DFT results

| compound | system | method | remark | result |
|---|---|---|---|---|
| substitutional Cu on the Ni sublattice at the NiAl(110)/N-terminated wurtzite AlN(000-1) coincidence interface | one solute atom per 0.93 nm², with AlN strained 3.7% and -2.7% to fit a 8:11 surface-cell match at 12.4° rotation | RPBE | the same calculation in r2SCAN missed its lab check; an idealized interface, with no sites tried inside the AlN; the conductor would break within itself first | solute-induced change in the work of separation per solute atom in the Rice-Wang model, solute on the NiAl side after fracture (negative = embrittling) -0.06 eV |
| substitutional Si replacing Hf at the monoclinic HfO2 (-111) twin boundary | q = 0, 1 solute atom per 1.32 nm² | DD-PBE0 | not checked against measurements | Rice-Wang ΔW_sep per solute, no solute migration to a better surface site after cleavage (< 0 embrittling) 2.54 eV |
| manganese atom replacing aluminum at the Σ3 [1-10](112) symmetric tilt grain boundary in IrAl of CsCl type | one segregated atom for every 0.88 nm² of boundary | DFT-r2SCAN | not checked against measurements | change in Griffith work of interfacial separation per solute atom (Rice-Wang, negative if embrittling), solute at the energetically preferred site on either fracture surface 0.42 eV; solute-induced change in work of separation, with the solute at its most stable site on either fracture surface 0.08 J/m2; surface segregation energy from a substitutional site in bulk IrAl, solute at its most stable site on either fracture surface (negative if bound) 0.36 eV |
| Si solute at the CSL-matched Rh(111)‖Ti(0001) interface | A = 1.00 nm² per solute, coincidence lattice of 16:13 surface meshes, azimuthal rotation 13.9°, Ti strained by 1.6% and 1.6% | DFT-PBEsol | the same calculation in r2SCAN missed its lab check; an idealized interface, with no sites tried inside the Ti; a lower structure may exist; the conductor would break within itself first | Rice-Wang strengthening energy per solute atom (positive = strengthening, negative = embrittling), solute remaining on the Rh surface -0.64 eV |
| Mo substituting for Ni at the coincidence interface of NiAl(110) with Ru(0001) | one solute atom per 0.93 nm², matched at 8:15 surface cells, rotated by 30°, Ru strained by -0.2% and -2.2% | DFT-PBEsol | the same calculation in r2SCAN missed its lab check; an idealized interface, with no sites tried inside the Ru; the conductor would break within itself first | Rice-Wang strengthening energy per solute atom (positive = strengthening, negative = embrittling), solute remaining on the Ru surface 1.15 eV |
| O at the Ir(111)/TiN(111) coincidence interface with N-terminated TiN | one solute atom per 1.02 nm², with TiN strained 0.8% and 0.8% to fit a 16:13 surface-cell match at 13.9° rotation | DFT-r2SCAN | this method missed its lab check; an idealized interface, with no sites tried inside the TiN | solute-induced change in the work of separation per solute atom in the Rice-Wang model, solute on the TiN side after fracture (negative = embrittling) -0.17 eV; W_sep(segregated) − W_sep(clean) per unit area, solute on the TiN fracture surface -0.03 J/m2 |
| boron interstitial at the coincident-site interface joining the tetragonal polymorph of WSi2(110) to the N-terminated TiN(111) face | one solute atom per 0.71 nm², with TiN strained 1.2% and 0.4% to fit a 4:9 surface-cell match at 0.2° rotation | DFT-r2SCAN | this method missed its lab check; an idealized interface, with no sites tried inside the TiN; the fracture surfaces are metastable | solute-induced change in the work of separation per solute atom in the Rice-Wang model, solute on the TiN side after fracture (negative = embrittling) -1.73 eV; W_sep(segregated) − W_sep(clean) per unit area, solute on the TiN fracture surface -0.39 J/m2 |
| Re at the Σ11 (113)[1-10] symmetric tilt grain boundary in fcc Cu | one solute atom per 0.85 nm² | DFT-PBEsol | only its sign in r2SCAN was checked against measurements | Rice-Wang ΔW_sep per solute, no solute migration to a better surface site after cleavage (< 0 embrittling) 1.51 eV |
| magnesium atom replacing aluminum at the Σ3 [1-10](111) symmetric tilt grain boundary in RuAl of CsCl type | one segregated atom for every 0.62 nm² of boundary | RPBE | not checked against measurements; the fracture surfaces are metastable | change in Griffith work of interfacial separation per solute atom (Rice-Wang, negative if embrittling), solute at the energetically preferred site on either fracture surface -0.41 eV |
| interstitial C at the coincidence interface of Si-terminated CoSi2(111) with bcc Ta(110) | A = 1.22 nm² per solute, coincidence lattice of 5:8 surface meshes, azimuthal rotation 24.7°, Ta strained by 0.5% and -1.5% | DFT-r2SCAN | this method missed its lab check; an idealized interface, with no sites tried inside the Ta; it's nearly two separate defects in one place; on the faces it's nearly two separate defects; the conductor would break within itself first | solute-induced change in the work of separation per solute atom in the Rice-Wang model, solute on the CoSi2 side after fracture (negative = embrittling) 1.71 eV; W_sep(segregated) − W_sep(clean) per unit area, solute on the CoSi2 fracture surface 0.22 J/m2 |
| Ar in the Mo Σ17 (530)[001] symmetric tilt GB (bcc) | one segregated atom for every 0.87 nm² of boundary | DFT-r2SCAN | only its sign was checked against measurements | change in Griffith work of interfacial separation per solute atom (Rice-Wang, negative if embrittling), solute at the energetically preferred site on either fracture surface -6.56 eV; solute-induced change in work of separation, with the solute at its most stable site on either fracture surface -1.21 J/m2 |
| Y at the Mo(110)/TiN(001) coincidence interface | one solute atom per 0.84 nm², with TiN strained -1.9% and -4.1% to fit a 12:10 surface-cell match at 26.2° rotation | DFT-PBEsol | the same calculation in r2SCAN missed its lab check; an idealized interface, with no sites tried inside the TiN; the fracture surfaces are metastable | Rice-Wang strengthening energy per solute atom (positive = strengthening, negative = embrittling), solute remaining on the Mo surface -1.65 eV |
| Al at the coincidence interface of Ru(0001) with N-terminated WC-type TaN(0001) | one solute atom per 1.01 nm², matched at 16:13 surface cells, rotated by 13.9°, TaN strained by 2.2% and 2.2% | RPBE | the same calculation in r2SCAN missed its lab check; an idealized interface, with no sites tried inside the TaN; the fracture surfaces are metastable | solute-induced change in the work of separation per solute atom in the Rice-Wang model, solute on the TaN side after fracture (negative = embrittling) 0.09 eV |
| interstitial F at the Σ5 (210)[001] symmetric tilt grain boundary in fluorite NiSi2 | one solute atom per 1.30 nm² | DFT-r2SCAN | not checked against measurements; it's nearly two separate defects in one place; the cut leaves faces that lie above the crystal's plain ones; a host atom has crossed to the other face | Rice-Wang ΔW_sep per solute, no solute migration to a better surface site after cleavage (< 0 embrittling) -0.57 eV; Δ(2γ_int), solute left at its as-cleaved site -0.07 J/m2; segregation energy to the free surface from an interstitial site in bulk NiSi2, solute left where cleavage leaves it (negative if bound) -2.90 eV |
| Sc at the coincidence interface of Cu(111) with β-Si3N4(0001) | one solute atom per 0.50 nm², matched at 9:1 surface cells, rotated by 0°, Si3N4 strained by -0.3% and -0.3% | DFT-PBEsol | the same calculation in r2SCAN missed its lab check; an idealized interface, with no sites tried inside the Si3N4; the conductor would break within itself first; the fracture surfaces are metastable | Rice-Wang strengthening energy per solute atom (positive = strengthening, negative = embrittling), solute remaining on the Cu surface 0.67 eV |
| Ta at the coincidence interface of Mo(110) with Ti(0001) | one solute atom per 1.05 nm², matched at 15:14 surface cells, rotated by 0.4°, Ti strained by 1.4% and -0.6% | DFT-PBEsol | the same calculation in r2SCAN missed its lab check; an idealized interface, with no sites tried inside the Ti; the partner has distorted | Rice-Wang strengthening energy per solute atom (positive = strengthening, negative = embrittling), solute remaining on the Ti surface 2.41 eV |
| Cl in the W Σ17 (530)[001] symmetric tilt GB (bcc) | one segregated atom for every 0.88 nm² of boundary | DFT-r2SCAN | only its sign was checked against measurements | change in Griffith work of interfacial separation per solute atom (Rice-Wang, negative if embrittling), solute at the energetically preferred site on either fracture surface -5.10 eV; solute-induced change in work of separation, with the solute at its most stable site on either fracture surface -0.93 J/m2 |
| WSi2 (C11b), (103)[010] symmetric tilt GB, Ti on W site | one segregated atom for every 1.00 nm² of boundary | RPBE | not checked against measurements | change in Griffith work of interfacial separation per solute atom (Rice-Wang, negative if embrittling), solute at the energetically preferred site on either fracture surface -0.65 eV |
| interstitial O in the coincidence interface of θ-CuAl2(001), terminated by Al, with WC-type TaN(0001), terminated by N | one solute atom per 1.08 nm², with TaN strained 0.1% and -3.7% to fit a 3:15 surface-cell match at 15° rotation | RPBE | the same calculation in r2SCAN missed its lab check; an idealized interface, with no sites tried inside the TaN; the fracture surfaces are metastable; the conductor would break within itself first | solute-induced change in the work of separation per solute atom in the Rice-Wang model, solute on the TaN side after fracture (negative = embrittling) 0.80 eV |
| Sb substituting for Si at the coincidence interface of tetragonal MoSi2(110) with bilayer graphene | a single solute atom per 0.71 nm², 4:13 in-plane cell ratio, misoriented by 13.9°, graphene strained 2.1%/1.8% | RPBE+D4 | the same calculation in r2SCAN missed its lab check; an idealized interface, with no sites tried inside the graphene | Rice-Wang work-of-separation change ΔW_sep per segregated atom ending up on the exposed graphene (positive if strengthening) 3.79 eV |
| C54 TiSi2(001)/3C-SiC(111) (Si-terminated) coincidence interface with W at a substitutional Ti site | solute density one per 0.59 nm², 3:7 coincidence cell, 10.7° rotation, SiC strained by 1.6% and 1%, cell setting with a shortest and c longest | DFT-r2SCAN | this method missed its lab check; an idealized interface, with no sites tried inside the SiC | solute-induced change in the work of separation per solute atom in the Rice-Wang model, solute on the TiSi2 side after fracture (negative = embrittling) 0.12 eV; W_sep(segregated) − W_sep(clean) per unit area, solute on the TiSi2 fracture surface 0.03 J/m2 |
| interstitial O at the coincidence interface of B20 CoSi(001) with O-terminated α-quartz SiO2(0001) | one solute atom per 1.54 nm², with SiO2 strained 2.9% and 1.8% to fit a 8:7 surface-cell match at 0° rotation | RPBE | the same calculation in r2SCAN missed its lab check; an idealized interface, with no sites tried inside the SiO2; the partner has distorted; the host has moments that may be an artifact; the interface was relaxed in a higher electronic state; the conductor would break within itself first; the fracture surfaces are metastable; the bare oxygen-rich face may have a lower form | solute-induced change in the work of separation per solute atom in the Rice-Wang model, solute on the CoSi side after fracture (negative = embrittling) -0.06 eV |
| Mo at the coincidence interface of Cu(111) with Si-terminated 3C-SiC(111) | one solute atom per 0.72 nm², matched at 13:9 surface cells, rotated by 13.9°, SiC strained by -1.4% and -1.4% | DFT-r2SCAN | this method missed its lab check; an idealized interface, with no sites tried inside the SiC; the conductor would break within itself first; includes a transfer of charge that parted faces wouldn't have | solute-induced change in the work of separation per solute atom in the Rice-Wang model, solute on the SiC side after fracture (negative = embrittling) 0.69 eV; W_sep(segregated) − W_sep(clean) per unit area, solute on the SiC fracture surface 0.15 J/m2 |
| tungsten at the coherent interface between Rh(111) and Ru(0001) | A = 0.75 nm² per solute, coincidence lattice of 1:1 surface meshes, azimuthal rotation 0°, Ru strained by -0.6% and -0.6% | DFT-PBEsol | the same calculation in r2SCAN missed its lab check; an idealized interface, with no sites tried inside the Ru; the conductor would break within itself first | Rice-Wang strengthening energy per solute atom (positive = strengthening, negative = embrittling), solute remaining on the Ru surface 2.69 eV |
| Cl substituting for Si at the metastable form of the coincidence interface of C54 TiSi2(001) with N-terminated TiN(111) | one solute atom per 1.38 nm², matched at 7:19 surface cells, rotated by 4.2°, TiN strained by -3.1% and -3.6%, with a the shortest axis and c the longest | DFT-PBEsol | the same calculation in r2SCAN missed its lab check; an idealized interface, with no sites tried inside the TiN; the clean interface may be only metastable; the fracture surfaces are metastable; the conductor would break within itself first | solute-induced change in the work of separation per solute atom in the Rice-Wang model, solute on the TiSi2 side after fracture (negative = embrittling) -2.86 eV |
| P at the Mo(110)/TaN(0001) coincidence interface with N-terminated WC-type TaN | one solute atom per 1.05 nm², with TaN strained 1.4% and -0.7% to fit a 15:14 surface-cell match at 0.4° rotation | DFT-PBEsol | the same calculation in r2SCAN missed its lab check; an idealized interface, with no sites tried inside the TaN; the fracture surfaces are metastable | solute-induced change in the work of separation per solute atom in the Rice-Wang model, solute on the TaN side after fracture (negative = embrittling) -0.91 eV |
| Ti at the Cu(111)/B1-TaN(111) CSL interface (Ta termination) | one solute atom per 0.72 nm², with TaN strained -2.3% and -2.3% to fit a 13:9 surface-cell match at 13.9° rotation | DFT-r2SCAN | this method missed its lab check; an idealized interface, with no sites tried inside the TaN; the partner has distorted; the conductor would break within itself first | Rice-Wang strengthening energy per solute atom (positive = strengthening, negative = embrittling), solute remaining on the Cu surface 0.25 eV; change in work of separation per area for cleavage that leaves the solute on copper 0.06 J/m2 |
| N at the coincidence interface of Cu(111) with N-terminated wurtzite AlN(000-1) | one solute atom per 0.72 nm², with AlN strained -2.2% and -2.2% to fit a 13:9 surface-cell match at 13.9° rotation | RPBE | the same calculation in r2SCAN missed its lab check; an idealized interface, with no sites tried inside the AlN; the cell's two interfaces act on each other across the thin layer; the fracture surfaces are metastable; the conductor would break within itself first | Rice-Wang strengthening energy per solute atom (positive = strengthening, negative = embrittling), solute remaining on the Cu surface -0.26 eV |
| substitutional Mo on the Si sublattice at the Σ5 (310)/[001] STGB in fluorite CoSi2 | one segregated atom for every 0.89 nm² of boundary | DFT-PBEsol | not checked against measurements; the fracture surfaces are metastable | change in Griffith work of interfacial separation per solute atom (Rice-Wang, negative if embrittling), solute at the energetically preferred site on either fracture surface -1.34 eV |
| Al substituting for Si at the coincidence interface of Pnma NiSi(010) with two sheets of graphene | one solute atom per 1.13 nm², matched at 4:21 surface cells, rotated by 12.6°, graphene strained by 2.4% and 1% | r2SCAN+rVV10 | the same calculation in r2SCAN missed its lab check; an idealized interface, with no sites tried inside the graphene | solute-induced change in the work of separation per solute atom in the Rice-Wang model, solute on the NiSi side after fracture (negative = embrittling) -0.03 eV; W_sep(segregated) − W_sep(clean) per unit area, solute on the NiSi fracture surface 0.00 J/m2 |
| Li at the coincidence interface of Cu(111) with N-terminated TiN(111) | one solute atom per 0.66 nm², matched at 4:3 surface cells, rotated by 30°, TiN strained by -2.4% and -2.4% | DFT-PBEsol | the same calculation in r2SCAN missed its lab check; an idealized interface, with no sites tried inside the TiN | solute-induced change in the work of separation per solute atom in the Rice-Wang model, solute on the TiN side after fracture (negative = embrittling) -2.05 eV |
| F at the (11-23)[1-100] symmetric tilt grain boundary in hcp Ru | one solute atom per 0.83 nm² | RPBE | only its sign in r2SCAN was checked against measurements | change in Griffith work of interfacial separation per solute atom (Rice-Wang, negative if embrittling), solute at the energetically preferred site on either fracture surface -3.62 eV |